First-principles data

According to DFT (LDA), FeV2TeS5 (Cm) (on the lattice of FeNb2TeS5) has a density of states within about 0.2 eV of the Fermi level of 0.649 states/eV per atom, a spin polarisation near the Fermi level of -64.85 % and a largest spin moment on one atom of 2.301 μB.